[B2GP-PLYP-D3(BJ)//ωB97X-D3(BJ)] gas-phase dipolar dissociation SiH3(NiPr2) + e⁻ → SiH3⁻ + NiPr2⁺ (rearranged) + e⁻ (remark: not checked against measurements): thermochemical threshold energy at 0 K = 7.54 eV
[PBE0-D3(BJ)//ωB97X-D3(BJ)] gas-phase dissociative electron attachment e⁻ + S(OH)(OEt) → S(OH)⁻ + OEt (remark: not checked against measurements; a structure keeps a stray imaginary mode): thermochemical threshold energy at 0 K = 1.11 eV
[CCSD(T)//ωB97X-D3(BJ)] formation of the HfCl⁺/Br⁻ ion pair in electron collisions with free HfClBr molecules (remark: not checked against measurements): thermochemical threshold energy at 0 K = 8.27 eV
[r2SCAN-D4//ωB97X-D3(BJ)] the gas-phase dissociative ionization e⁻ + GeMe3(SiMe3) → GeMe3⁺ + SiMe3 + 2 e⁻ (remark: not checked against measurements): thermochemical threshold energy at 0 K = 9.39 eV
[ωB97M-V//ωB97X-D3(BJ)] reaction VOCl2(g) + e⁻ → VOCl⁺(g) + Cl(g) + 2e⁻ (remark: not checked against measurements): thermochemical threshold energy at 0 K = 12.81 eV
[B2GP-PLYP-D3(BJ)//ωB97X-D3(BJ)] formation of a rearranged V(O)H2⁺ ion via e⁻ + V(O)H3 → V(O)H2⁺ + H + 2e⁻ in the gas phase (remark: not checked against measurements): thermochemical threshold energy at 0 K = 9.68 eV
[B2GP-PLYP-D3(BJ)//ωB97X-D3(BJ)] O atom elimination from ReOCl upon gas-phase electron capture to leave the ReCl⁻ anion (remark: not checked against measurements; includes a large, rough spin-orbit shift): thermochemical threshold energy at 0 K = 5.27 eV
[ωB97M-V//ωB97X-D3(BJ)] gas-phase reaction e + Fe(C2H4)(CO)4 → C2H4⁺ + Fe(CO)4 + 2e (remark: not checked against measurements; the double hybrid and the other functionals disagree; a ground state's spin is unsure): thermochemical threshold energy at 0 K = 11.34 eV
[ωB97M-V//ωB97X-D3(BJ)] dissociative attachment process e + MoOF2 → F⁻ + MoOF in the gas phase (remark: not checked against measurements): thermochemical threshold energy at 0 K = 2.25 eV
[CCSD(T)//ωB97X-D3(BJ)] formation of the HfCl2Br⁺/Cl⁻ ion pair in electron collisions with free HfCl3Br molecules (remark: not checked against measurements): thermochemical threshold energy at 0 K = 9.40 eV
[CCSD(T)//ωB97X-D3(BJ)] the gas-phase dissociative ionization e⁻ + Sb(vinyl)Cl2 → SbCl2⁺ + C2H3 + 2 e⁻ (remark: not checked against measurements): thermochemical threshold energy at 0 K = 11.11 eV
[B2GP-PLYP-D3(BJ)//ωB97X-D3(BJ)] gas-phase ion-pair formation e⁻ + SiMe3(NMe2) → SiMe2(NMe2)⁺ + CH3⁻ + e⁻ (remark: not checked against measurements): thermochemical threshold energy at 0 K = 9.18 eV
[B2GP-PLYP-D3(BJ)//ωB97X-D3(BJ)] the gas-phase dissociative ionization e⁻ + GaMe3(OH2) → GaMe3⁺ + H2O + 2 e⁻ (remark: not checked against measurements): thermochemical threshold energy at 0 K = 8.90 eV
[CCSD(T)//ωB97X-D3(BJ)] the gas-phase dissociative ionization e⁻ + ReCl → Re + Cl⁺ + 2 e⁻ (remark: not checked against measurements; includes a large, rough spin-orbit shift; a ground state's spin is unsure): thermochemical threshold energy at 0 K = 16.08 eV
[PBE0-D3(BJ)//ωB97X-D3(BJ)] gas-phase dissociative ionization e⁻ + CuCp(thf) → CuCp + THF⁺ + 2 e⁻, thf: tetrahydrofuran (remark: not checked against measurements): thermochemical threshold energy at 0 K = 10.14 eV
[r2SCAN-D4//ωB97X-D3(BJ)] polar dissociation of an isolated Mo(C6H6)2 molecule to Mo(C6H6)⁻ and C6H6⁺ by electron impact (remark: not checked against measurements): thermochemical threshold energy at 0 K = 11.96 eV
[B2GP-PLYP-D3(BJ)//ωB97X-D3(BJ)] gas-phase dissociative electron attachment e⁻ + Sb(OMe)2 → Sb(OMe)⁻ + OCH3 (remark: not checked against measurements): thermochemical threshold energy at 0 K = 1.79 eV
[r2SCAN-D4//ωB97X-D3(BJ)] gas-phase electron-impact dissociative ionization ClNO + e⁻ → O⁺ + NCl + 2e⁻ (remark: not checked against measurements): thermochemical threshold energy at 0 K = 19.04 eV
[PBE0-D3(BJ)//ωB97X-D3(BJ)] P(SH)⁺ + SH + 2e⁻ channel in electron ionization of gas-phase P(SH)2 (remark: not checked against measurements): thermochemical threshold energy at 0 K = 11.16 eV
[CCSD(T)//ωB97X-D3(BJ)] the gas-phase dissociative ionization e⁻ + AlF2(NH2) → AlF(NH2) + F⁺ + 2 e⁻ (remark: not checked against measurements): thermochemical threshold energy at 0 K = 24.15 eV
[B2GP-PLYP-D3(BJ)//ωB97X-D3(BJ)] gas-phase ion-pair formation e⁻ + Cu(NHMe) → Cu⁻ + NHMe⁺ (rearranged) + e⁻ (remark: not checked against measurements): thermochemical threshold energy at 0 K = 7.07 eV
[B2GP-PLYP-D3(BJ)//ωB97X-D3(BJ)] the gas-phase dissociative electron attachment e⁻ + AsHBr2 → AsHBr + Br⁻ (remark: not checked against measurements): thermochemical threshold energy at 0 K = -0.68 eV
[r2SCAN-D4//ωB97X-D3(BJ)] the gas-phase dissociative electron attachment e⁻ + SnCl(NMe2)2 → SnCl(NMe2)⁻ + NMe2 (remark: not checked against measurements): thermochemical threshold energy at 0 K = -0.16 eV
[r2SCAN-D4//ωB97X-D3(BJ)] the gas-phase ion-pair formation e⁻ + TaCl3 → TaCl2⁺ + Cl⁻ + e⁻ (remark: not checked against measurements; a ground state's spin is unsure): thermochemical threshold energy at 0 K = 9.04 eV
[PBE0-D3(BJ)//ωB97X-D3(BJ)] gas-phase dissociative electron attachment e⁻ + C5F10O → i-C3F7⁻ + CF3CO, parent molecule: perfluoro(3-methyl-2-butanone) (remark: not checked against measurements): thermochemical threshold energy at 0 K = 0.74 eV
[B2GP-PLYP-D3(BJ)//ωB97X-D3(BJ)] gas-phase dissociative electron attachment e⁻ + HfF4(NHMe2) → HfF3(NHMe2)⁻ + F (remark: not checked against measurements): thermochemical threshold energy at 0 K = 6.52 eV
[PBE0-D3(BJ)//ωB97X-D3(BJ)] gas-phase dissociative electron attachment e⁻ + PhEt → CH2Ph + CH3⁻, parent molecule: ethylbenzene (remark: not checked against measurements): thermochemical threshold energy at 0 K = 3.27 eV
[CCSD(T)//ωB97X-D3(BJ)] the gas-phase ion-pair formation e⁻ + MnCl(CO) → Mn(CO)⁺ + Cl⁻ + e⁻ (remark: not checked against measurements; spin-contaminated): thermochemical threshold energy at 0 K = 7.24 eV
[PBE0-D3(BJ)//ωB97X-D3(BJ)] the gas-phase dissociative electron attachment e⁻ + TiCpBr → TiBr⁻ + Cp (remark: not checked against measurements): thermochemical threshold energy at 0 K = 3.52 eV
[PBE0-D3(BJ)//ωB97X-D3(BJ)] gas-phase dissociative electron attachment e⁻ + BH3(NMe3) → BH2(NMe3) + H⁻ (remark: not checked against measurements): thermochemical threshold energy at 0 K = 3.57 eV
[PBE0-D3(BJ)//ωB97X-D3(BJ)] gas-phase DEA channel Rh(CO)2 + e⁻ → Rh(CO)⁻ + CO (remark: not checked against measurements): thermochemical threshold energy at 0 K = 0.49 eV
[PBE0-D3(BJ)//ωB97X-D3(BJ)] gas-phase dissociative ionization e⁻ + SnCl3(acac) → SnCl2(acac)⁺ + Cl + 2 e⁻, acac: acetylacetonato (remark: not checked against measurements): thermochemical threshold energy at 0 K = 10.05 eV